Computed values

monoclinic ordered In0.5Ga0.5Se0.75Te0.25 (Cm), +2% equibiaxial strain in (100); LDA; strain energy Es: 5.783 meV/atom; average of the two in-plane principal stresses (tension taken as positive): 1.657 GPa
trigonal MoSSe (P3m1), -0.5% equibiaxial strain in (0001); PET-OMat-S+D3(BJ) (machine-learned potential); strain energy Es: 0.685 meV/atom; average of the two in-plane principal stresses (tension taken as positive): -1.195 GPa
monoclinic AlHf3Si3V (Pm), +1.2% axial strain in the [010] direction; PET-OMat-S (machine-learned potential); strain energy Es: 1.333 meV/atom; σ (uniaxial, tension positive): 2.095 GPa
cubic AlP, (001) plane strained biaxially by +2.25%, remaining dimensions unchanged; r2SCAN; strain energy Es: 12.35 meV/atom; average of the two in-plane principal stresses (tension taken as positive): 4.206 GPa
trigonal Fe2Ni (P-3m1), +2% equibiaxial strain in (0001); PET-OMat-S (machine-learned potential); strain energy Es: 8.403 meV/atom; average of the two in-plane principal stresses (tension taken as positive): 5.492 GPa
TiWO5 (Amm2), -2.4% biaxial strain in the (001) plane; PBE; strain energy Es: 24.44 meV/atom; average of the two in-plane principal stresses (tension taken as positive): -11.69 GPa
trigonal Al2GaSb3 (P3m1), (10-10) plane strained biaxially by +2.4%, remaining dimensions unchanged; PBE+SOC; strain energy Es: 11.57 meV/atom; average of the two in-plane principal stresses (tension taken as positive): 2.405 GPa
hexagonal IrRu (P-6m2), -0.5% equibiaxial strain in (10-10); PET-OMat-S (machine-learned potential); strain energy Es: 1.347 meV/atom; average of the two in-plane principal stresses (tension taken as positive): -3.118 GPa
tetragonal Co6TaTi (P4/mmm), +1.2% axial strain in the [100] direction; SevenNet-l3i5 (machine-learned potential); strain energy Es: 0.574 meV/atom; σ (uniaxial, tension positive): 1.336 GPa
cubic PdTiZn2 (Fm-3m), +2.4% axial strain in the [110] direction; PET-MAD-S 1.6 (machine-learned potential); strain energy Es: 2.062 meV/atom; σ (uniaxial, tension positive): 2.082 GPa
trigonal ordered Al0.5In0.5GaO3 (P-3m1), +1.5% equibiaxial strain in (10-10); WC (remark: doubtful: it includes the strain energy of another functional's geometry); strain energy Es: 9.147 meV/atom
trigonal ordered Si0.5Ge0.5 (P3m1), shear strain of +1.5% between the [1-100] and [0001] directions; PBEsol; strain energy Es: 0.701 meV/atom; stress in shear: 0.707 GPa
trigonal ordered Mg0.375Zn0.625O (P3m1), uniaxial [1-100] strain of +3%, laterally clamped; rigid-ion Morse (force field); strain energy Es: 6.324 meV/atom; σ (uniaxial, tension positive): 5.654 GPa
rhombohedral FeMg3S8 (R-3), -4.5% equibiaxial strain in (11-20); PET-OMat-S (machine-learned potential); strain energy Es: 36.09 meV/atom; average of the two in-plane principal stresses (tension taken as positive): -7.819 GPa
orthorhombic HfO8Si2W (Imm2), (001) plane strained biaxially by +2%, remaining dimensions unchanged; PET-OMat-S (machine-learned potential); strain energy Es: 10.96 meV/atom; average of the two in-plane principal stresses (tension taken as positive): 7.977 GPa
orthorhombic CaMgSi (Pnma), uniaxial [001] strain of +2.4%, laterally clamped; PET-OMat-S+D3(BJ) (machine-learned potential); strain energy Es: 3.641 meV/atom; σ (uniaxial, tension positive): 2.141 GPa
monoclinic ordered Mg0.5Zn0.5O (Cm), -2% axial strain in the [100] direction; PBE; strain energy Es: 1.825 meV/atom; σ (uniaxial, tension positive): -2.299 GPa
AlB2-type B2Y, -2% axial strain in the [11-20] direction; PET-MAD-S 1.6 (machine-learned potential); strain energy Es: 4.874 meV/atom; σ (uniaxial, tension positive): -6.443 GPa
TiGeO4 (Cmmm), -2% biaxial strain in the (100) plane; PBE; strain energy Es: 15.38 meV/atom; average of the two in-plane principal stresses (tension taken as positive): -12.09 GPa
rhombohedral CsPt2Se3 (R-3m), +1% equibiaxial strain in (0001); PET-OMAD-S+D3(BJ) (machine-learned potential); strain energy Es: 1.231 meV/atom; average of the two in-plane principal stresses (tension taken as positive): 0.742 GPa
trigonal ordered W0.5Mo0.5S1.5Se0.5 (P3m1), (0001) plane strained biaxially by +1.6%, remaining dimensions unchanged; GFN1-xTB (tight binding) (remark: doubtful: it relaxed to a cell whose proportions differ from the given one's by over 8%); strain energy Es: 5.689 meV/atom; average of the two in-plane principal stresses (tension taken as positive): 3.123 GPa
tetragonal GeHfN8Si4 (I-4), -3% equibiaxial strain in (001); GFN1-xTB (tight binding); strain energy Es: 12.89 meV/atom; average of the two in-plane principal stresses (tension taken as positive): -6.140 GPa
Ge3Br2I4 (P-3m1), -1% biaxial strain in the (0001) plane; optB88-vdW; strain energy Es: 1.037 meV/atom; average of the two in-plane principal stresses (tension taken as positive): -0.469 GPa
trigonal Mg2O3Zn (P3m1), -0.8% equibiaxial strain in (0001); rigid-ion Morse (force field); strain energy Es: 0.681 meV/atom; average of the two in-plane principal stresses (tension taken as positive): -1.191 GPa